{"compound": "Zn₃Al", "space_group": "P4/mmm, tetragonal", "system": "(110) surface, thickness t = 9.8 Å", "method": "mBEEF", "density of states within about 0.2 eV of the Fermi energy [states/eV per atom]": 0.408}
{"compound": "Zr3C2N", "system": "(10-10) film, about 8 Å thick ({211} on the underlying cubic axes), with Si for the outermost C", "method": "LDA", "density of states within about 0.2 eV of the Fermi energy [states/eV per atom]": 0.538}
{"compound": "Ag₅Al", "space_group": "P-62m, hexagonal", "method": "r²SCAN", "density of states within about 0.2 eV of the Fermi energy [states/eV per atom]": 0.255}
{"compound": "Y2FeIrGa4", "space_group": "Amm2", "system": "(110) surface, 8.9 Å film", "method": "r²SCAN", "remark": "not the ground state", "density of states within about 0.2 eV of the Fermi energy [states/eV per atom]": 0.560, "degree of spin polarisation around EF [%]": -13.22, "largest single-site spin moment (m_max) [μB]": 2.914}
{"compound": "Nb₃Te₂", "space_group": "I4/mmm, tetragonal", "method": "vdW-DF3-opt2", "density of states within about 0.2 eV of the Fermi energy [states/eV per atom]": 0.501}
{"compound": "TaNbSi", "system": "film, in (110) orientation,, film thickness ca. 9 Å, Miller indices {112} referred to the underlying tetragonal lattice", "method": "mBEEF", "density of states within about 0.2 eV of the Fermi energy [states/eV per atom]": 0.682}
{"compound": "BaCu₂Si", "space_group": "P6₃/mmc, hexagonal", "system": "(10-10) surface, thickness t = 3.6 Å", "method": "HSE06", "remark": "doubtful", "density of states within about 0.2 eV of the Fermi energy [states/eV per atom]": 0.298}
{"compound": "Y₂PtAl", "space_group": "P4/mmm, tetragonal", "method": "LDA (VWN)", "density of states within about 0.2 eV of the Fermi energy [states/eV per atom]": 0.417, "average band velocity magnitude at EF [10⁵ m/s]": 4.738}
{"compound": "Ta₅W₄Pt", "space_group": "P4/mmm, tetragonal", "system": "(101) surface, thickness t = 12.7 Å", "method": "HSE12", "density of states within about 0.2 eV of the Fermi energy [states/eV per atom]": 0.462}
{"compound": "EuIn₄", "system": "film, in (110) orientation,, ~9 Å thick", "method": "r²SCAN", "density of states within about 0.2 eV of the Fermi energy [states/eV per atom]": 0.477, "degree of spin polarisation around EF [%]": 22.34, "largest single-site spin moment (m_max) [μB]": 7.003}
{"compound": "GdAuSn", "space_group": "P63mc", "system": "(10-10) surface, 4.0 Å film", "method": "r²SCAN", "density of states within about 0.2 eV of the Fermi energy [states/eV per atom]": 0.729, "degree of spin polarisation around EF [%]": -9.87, "largest single-site spin moment (m_max) [μB]": 7.276}
{"compound": "YbPb", "space_group": "P4/mmm", "system": "(101) surface, 8.3 Å film", "method": "GGA-PBEsol", "remark": "doubtful", "density of states within about 0.2 eV of the Fermi energy [states/eV per atom]": 1.898}
{"compound": "LaTaSi₃", "system": "film, in (11-20) orientation,, around 9 Å in thickness, indices relative to the ordered structure's axes", "method": "GGA-PBEsol", "density of states within about 0.2 eV of the Fermi energy [states/eV per atom]": 0.710}
{"compound": "Au₂Sn", "space_group": "I4/mmm, tetragonal", "system": "(001) surface, thickness t = 12.7 Å", "method": "r2SCAN+SOC", "density of states within about 0.2 eV of the Fermi energy [states/eV per atom]": 0.356}
{"compound": "SrBiAs", "space_group": "Cmcm, orthorhombic", "system": "(001) surface, thickness t = 8.7 Å", "method": "r2SCAN+D3(BJ)+SOC", "remark": "doubtful: the cells may differ in a second way, such as a distortion that only some of them made, so their differences needn't come from the stated change", "density of states within about 0.2 eV of the Fermi energy [states/eV per atom]": 0.400}
{"compound": "BaMgPt₂Al", "space_group": "I-4m2, tetragonal", "method": "MVS", "density of states within about 0.2 eV of the Fermi energy [states/eV per atom]": 0.433}